* YSc2ZnO [P4/mmm]: DFT-r2SCAN Y-site Vzz -0.87 ×10²¹ V/m², EFG asymmetry (Y) 0.00, Sc-site Vzz -2.52 ×10²¹ V/m², EFG asymmetry (Sc) 0.10, Sc NQCC (absolute value) 13.4 MHz, highest NQR transition frequency for Sc 2.87 MHz
* Er-123 (Ba2ErCu3O7): DFT-r2SCAN Ba-site Vzz 10.9 ×10²¹ V/m², EFG asymmetry (Ba) 0.91, Ba NQCC (absolute value) 61.9 MHz, highest NQR transition frequency for Ba 35.0 MHz
* Nb2CSe [P63/mmc]: DFT-r2SCAN Nb-site Vzz 4.33 ×10²¹ V/m², EFG asymmetry (Nb) 0.00, Nb NQCC (absolute value) 33.5 MHz, highest NQR transition frequency for Nb 5.58 MHz, C-site Vzz 0.39 ×10²¹ V/m², EFG asymmetry (C) 0.00
* layered perovskite K2NiF4: r2SCAN+U K-site Vzz -0.70 ×10²¹ V/m², EFG asymmetry (K) 0.00, K NQCC (absolute value) 1.02 MHz, highest NQR transition frequency for K 0.508 MHz, Ni-site Vzz -2.09 ×10²¹ V/m², EFG asymmetry (Ni) 0.00
* monoclinic LiLaP4O12 [C2/c, No. 15]: DFT-r2SCAN Li-site Vzz -0.101 ×10²¹ V/m², EFG asymmetry (Li) 0.33, Li NQCC (absolute value) 0.098 MHz, highest NQR transition frequency for Li 0.050 MHz, La-site Vzz -6.32 ×10²¹ V/m², EFG asymmetry (La) 0.35
* KNaTeCl6 [P312]: r2SCAN+rVV10 K-site Vzz -0.177 ×10²¹ V/m², EFG asymmetry (K) 0.00, K NQCC (absolute value) 0.258 MHz, highest NQR transition frequency for K 0.129 MHz, Na-site Vzz 0.24 ×10²¹ V/m², EFG asymmetry (Na) 0.00
* orthorhombic Mn23B2C4 [Imm2, No. 44]: DFT-r2SCAN B-site Vzz 0.45 ×10²¹ V/m², EFG asymmetry (B) 0.25, B NQCC (absolute value) 0.443 MHz, highest NQR transition frequency for B 0.224 MHz
* orthorhombic Na2MnI2Br2 [Cmmm, No. 65]: r2SCAN+U+rVV10 Na-site Vzz 0.21 ×10²¹ V/m², EFG asymmetry (Na) 0.59, Na NQCC (absolute value) 0.532 MHz, highest NQR transition frequency for Na 0.281 MHz, Mn-site Vzz 0.37 ×10²¹ V/m², EFG asymmetry (Mn) 0.27
* monoclinic LaC [C2/m, No. 12]: r2SCAN+rVV10 La-site Vzz -11.0 ×10²¹ V/m², EFG asymmetry (La) 0.99, La NQCC (absolute value) 55.0 MHz, highest NQR transition frequency for La 10.5 MHz, C-site Vzz -4.13 ×10²¹ V/m², EFG asymmetry (C) 0.10
* triclinic CsHP2O6 [P-1, No. 2]: DFT-r2SCAN Cs-site Vzz -8.37 ×10²¹ V/m², EFG asymmetry (Cs) 0.38, Cs NQCC (absolute value) 0.694 MHz, highest NQR transition frequency for Cs 0.147 MHz, H-site Vzz 1.64 ×10²¹ V/m², EFG asymmetry (H) 0.15
* AgAuSn2 [R3m]: DFT-r2SCAN Ag-site Vzz -2.22 ×10²¹ V/m², EFG asymmetry (Ag) 0.00
* CaGa2TeO6 [C2/c]: DFT-r2SCAN Ca-site Vzz 3.06 ×10²¹ V/m², EFG asymmetry (Ca) 0.44, Ca NQCC (absolute value) 3.02 MHz, highest NQR transition frequency for Ca 0.634 MHz, Ga-site Vzz 6.49 ×10²¹ V/m², EFG asymmetry (Ga) 0.70
* CaY3Sb4 [P2/c]: r2SCAN+rVV10 Ca-site Vzz 0.02 ×10²¹ V/m²
* monoclinic Ca4AuIn [C2/c, No. 15]: DFT-r2SCAN In-site Vzz 11.8 ×10²¹ V/m², EFG asymmetry (In) 0.08, In NQCC (absolute value) 220 MHz, highest NQR transition frequency for In 36.7 MHz
* orthorhombic Sr3Pd3Zn2 [Cmcm, No. 63]: DFT-r2SCAN Zn-site Vzz 2.65 ×10²¹ V/m², EFG asymmetry (Zn) 0.28, Zn NQCC (absolute value) 7.81 MHz, highest NQR transition frequency for Zn 2.31 MHz
* orthorhombic HfNb2Ga [Cmcm, No. 63]: DFT-r2SCAN Hf-site Vzz 14.8 ×10²¹ V/m², EFG asymmetry (Hf) 0.11, Hf NQCC (absolute value) 1206 MHz, highest NQR transition frequency for Hf 258 MHz, Ga-site Vzz 5.14 ×10²¹ V/m², EFG asymmetry (Ga) 0.33